With r²SCAN, we obtain for Sn3SiGe4 [R3, rhombohedral] (ε_biax = +1% in the (0001) plane) a cell length a of 10.39 angstrom, a c of 6.399 angstrom, a theoretical density of 5.617 g/cm^3, a mean distance to the closest neighbouring atom of 2.547 angstrom, a shortest bond length from Si to its first coordination sphere of 2.382 angstrom and a maximum first-shell bond length around silicon of 2.588 angstrom.

With PBE+U, we obtain for Ba4Fe3F14 [P-62m] a cell length a of 7.216 angstrom and a c of 7.586 angstrom.

Calculations on IrPdSi4 [R-3m] (at 2 GPa) with GGA-PBEsol yield a cell length a of 4.018 angstrom, a c of 19.67 angstrom, a theoretical density of 7.442 g/cm^3, a mean distance to the closest neighbouring atom of 2.444 angstrom and a mean distance between the palladium site and the 8 closest atoms of 2.476 angstrom.

With GGA-PBE, we obtain for PbZrO3 [Pnma] a cell length a of 5.899 angstrom, a lattice constant b of 8.319 angstrom, a c of 5.875 angstrom, a theoretical density of 7.981 g/cm^3, a mean distance to the closest neighbouring atom of 2.211 angstrom and a shortest Pb–X distance (X any atom) of 2.571 angstrom. In experiments on PbZrO3 (Pbam), the density is 8.3 g/cm³.

With GGA-PBE, we obtain for Sn6As3I2Cl [C2/m] (at 1.5 GPa) a cell length a of 7.392 angstrom, a lattice constant b of 12.84 angstrom, a c of 7.837 angstrom, a theoretical density of 5.775 g/cm^3, a mean distance to the closest neighbouring atom of 2.991 angstrom and a shortest bond length from As to its first coordination sphere of 2.882 angstrom.

With r²SCAN, we obtain for lead mercury tin telluride (Pb2HgSn2Te5) [P4mm, tetragonal] (at p = 2 GPa) a cell length a of 4.384 angstrom, a c of 15.85 angstrom, a theoretical density of 8.126 g/cm^3, a mean distance to the closest neighbouring atom of 3.061 angstrom, a shortest bond length from Pb to its first coordination sphere of 3.049 angstrom and a maximum first-shell bond length around lead of 3.453 angstrom.

Calculations on copper indium oxide [P4mm, tetragonal] (at p = 9 GPa) with GGA-PBEsol yield a cell length a of 3.884 angstrom, a theoretical density of 7.917 g/cm^3, a mean distance to the closest neighbouring atom of 2.063 angstrom, a shortest bond length from Cu to its first coordination sphere of 1.942 angstrom and a maximum first-shell bond length around copper of 1.942 angstrom.

Calculations on molybdenum mononitride [P6_3/mmc, hexagonal] with GGA-PBE yield a cell length a of 2.860 angstrom, a c of 11.41 angstrom, a theoretical density of 9.034 g/cm^3, a mean distance to the closest neighbouring atom of 2.166 angstrom, a shortest bond length from N to its first coordination sphere of 2.150 angstrom and a maximum first-shell bond length around nitrogen of 2.215 angstrom. Experiment gives MoN (hexagonal) a density of 9.18 g/cm³ (theoretical density).

With GGA-PBEsol, we obtain for Pb3HgVP4 [P-43m] (at 8 GPa) a cell length a of 5.979 angstrom, a theoretical density of 7.745 g/cm^3 and a mean distance to the closest neighbouring atom of 2.462 angstrom.

With r²SCAN, we obtain for lanthanum lutetium oxide [R-3c, rhombohedral] a cell length a of 5.971 angstrom, a c of 14.39 angstrom, a theoretical density of 8.113 g/cm^3 and a mean distance to the closest neighbouring atom of 2.226 angstrom.

With r²SCAN, we obtain for AgCuAl3 intermetallic [Cm, monoclinic] (uniaxial strain ε = +2.4% along [100]) a cell length a of 9.016 angstrom, a lattice constant b of 2.861 angstrom, a c of 6.868 angstrom, a theoretical density of 5.505 g/cm^3, a mean distance to the closest neighbouring atom of 2.647 angstrom and a shortest bond length from Cu to its first coordination sphere of 2.619 angstrom.

With GGA-PBE, we obtain for NbHf3C2N2 [Cm, monoclinic] (uniaxial strain ε = -1.5% along [001]) a cell length a of 10.75 angstrom, a lattice constant b of 3.230 angstrom, a c of 5.494 angstrom, a theoretical density of 12.02 g/cm^3, a mean distance to the closest neighbouring atom of 2.239 angstrom and a shortest bond length from Nb to its first coordination sphere of 2.198 angstrom.